r2SCAN gives an O atom (bonded to 2 Ga and 1 Zn; 2.53 Å from the defect) at interstitial H (charge +1; as a hydroxyl; nearest metals Ga at 2.3 Å, Zn at 2.3 Å, Ga at 2.6 Å, Ga at 2.7 Å and Ga at 2.8 Å) in amorphous gallium-zinc oxide (5:1 Ga:Zn) (remark: such values missed their lab check; a learned potential made the glass; includes a lasting rearrangement of the glass) an electric quadrupole coupling constant C_Q of the O-17 nucleus of 5.81 MHz and an EFG asymmetry parameter η of 0.23.
r²SCAN+rVV10 predicts that an isolated slab with 12 metal-atom layers built from bulk P42/nmc Hf0.5Zr0.5O2 in the (110) orientation (indices based on a 3.6 × 3.6 × 5.2 Å unit cell, layered Hf/Zr ordering, bare surfaces) (remark: not checked against measurements; it may have no barrier to the lower form; only metastable) has a mean cation–anion bond length in cation layer 1 (numbered from the surface, average of the two faces) of 2.057 Å, a mean cation–anion bond length in cation layer 2 (numbered from the surface, average of the two faces) of 2.119 Å, a mean cation–anion bond length in cation layer 3 (numbered from the surface, average of the two faces) of 2.135 Å, a mean cation–anion bond length in cation layer 4 (numbered from the surface, average of the two faces) of 2.145 Å, a mean cation–anion bond length in cation layer 5 (numbered from the surface, average of the two faces) of 2.157 Å and a mean cation–anion bond length in cation layer 6 (numbered from the surface, average of the two faces) of 2.146 Å.
HSE06 + one-dimensional multiphonon theory gives the tin-vacancy pair (Sn_Ga–Vac_As) in zinc-blende gallium arsenide (total spin moment of 0 μB in the +2 charge state and 1 μB in the +1 charge state) (remark: one charge is never the lowest (negative U); the carrier changes its orbital on the way; such values missed their lab check badly, and real capture can be far faster) a hole capture cross-section σ_p at 300 K via direct multiphonon emission, defect charge q = +1 before capture of 5.4e-19 cm², a hole capture cross-section σ_p at 150 K via direct multiphonon emission, defect charge q = +1 before capture of 7e-21 cm², a hole capture cross-section σ_p at 450 K via direct multiphonon emission, defect charge q = +1 before capture of 5.7e-18 cm², a nonradiative hole capture coefficient at 300 K, direct multiphonon emission, for a centre initially in charge state +1 of 8.3e-12 cm³/s and a thermal activation energy of σ_p near 300 K, hole capture by the defect in charge state +1 of 0.16 eV.
rev-vdW-DF2 predicts that the Langmuir-Hinshelwood step O* + C5H5* → OH* + cyclo[CCHCHCHCH]* on the (111) facet of Pt (remark: not checked against measurements) has a ΔE_r (each adsorbed species calculated separately) of 0.80 eV.
LDA predicts that a rutile TiO2/SnO2 (101) superlattice (alternating 3 and 1 cation planes, relaxed to zero stress, space group P21/c, ideal rutile axes, single-domain response at constant strain and 0 K) (remark: the same calculation in r2SCAN+rVV10 missed its lab check; the rutile cell can't hold a distortion that may lower it; functionals disagree on whether it's polar; undoped rutile TiO2 comes out much too soft) has a min. principal dielectric constant (static) of 41.6, a second-largest principal static dielectric constant of 85.9 and a largest principal static dielectric constant of 146.
HSE06 on r²SCAN geometries gives an O atom (bonded to 3 Ga; 3.77 Å from the defect) at an O vacancy holding two H (charge +2; as one H on metal and a hydroxyl; the missing O was bonded to 3 Ga; nearest metals Ga at 1.8 Å, Ga at 1.8 Å, Ga at 2.3 Å, Ga at 2.9 Å and Ga at 3.3 Å) in amorphous Ga2O3 (remark: such values missed their lab check; a learned potential made the glass) an electric quadrupole coupling constant C_Q of the O-17 nucleus of 4.84 MHz.
RPBE//r²SCAN+rVV10 gives the reaction H(surface) + HBr(g) → Br(surface) + H2(g) on mixed H/Br-terminated Ge(111), made from the one-H-per-top-Ge-atom surface by replacing 2.4 H per nm² with Br (1.25 nm² slab cell) (remark: r2SCAN+rVV10 missed its lab check on metals) a mean differential reaction energy over the range from zero to this coverage of -0.70 eV and a ΔE_r averaged over the coverage interval starting at 0.8 nm⁻² and ending at this coverage of -0.69 eV.
ωB97M-V/SMD//B3LYP-D4 gives the aqueous cleavage of the Hf-O bond of Hf(OH)3-OTi(OH)3 (a cluster model of doped or mixed HfO2) by acid hydrolysis with H3O⁺ (hydrolysis in 1 M etchant with 3 extra explicit solvent waters) (remark: this method missed its lab check; includes the metal's uptake of water; the metal may hold too few waters; forms with a further bridge, which can be much lower, were left out) a classical barrier height for Hf–O bond rupture relative to separated reactants of -102.3 kJ/mol.
r2SCAN gives O interstitial (O_i) near the interface, o-Hf0.5Zr0.5O2(100) on a-Al2O3 (4.7 Å into the orthorhombic Hf0.5Zr0.5O2 from interface 2, bonded to 1 Hf + 2 Zr at charge 0, bonded to 2 Hf + 2 Zr at charge -2) (remark: one site in one model; the defect moves or rebonds away from this site; its depth differs with its charge; the same calculation in HSE06 missed its lab check) a Hubbard U of the defect level, U_eff, with q = -1 as the middle charge state of -0.71 eV.
binary-encounter-Bethe (BEB) theory on Hartree-Fock orbitals with an ωB97M-V threshold predicts that gaseous Nb(iPr)F4 (name: tetrafluoro(isopropyl)niobium) (remark: not checked against measurements) has a total electron ionization cross section at 12 eV of 0.194 Å², a total electron ionization cross section at 15 eV of 0.623 Å², a total electron ionization cross section at 20 eV of 2.58 Å², a total electron ionization cross section at 30 eV of 7.21 Å², a total electron ionization cross section at 50 eV of 11.9 Å² and a total electron ionization cross section at 70 eV of 13.7 Å².
r²SCAN+rVV10//rev-vdW-DF2 gives CH3CHC* → CH2CHC* + H* on the Al-terminated Ni2Al3(10-11) surface (remark: the same calculation in rev-vdW-DF2 missed its lab check) an activation energy from the adsorbed reactant of 1.12 eV.
rev-vdW-DF2 predicts that O adsorbed on W(110) (oxygen overlayer of 10.5 atoms/nm² (6 per cell), most loosely bound atom at its most stable binding site, others left adsorbed) has a frozen-host frequency of the lowest-lying of the three vibrational modes of the oxygen atom of 369 1/cm, a ν_mid(O) (middle of 3 modes, fixed host) of 422 1/cm and an O local vibrational mode (LVM) frequency, highest of three, host frozen of 556 1/cm.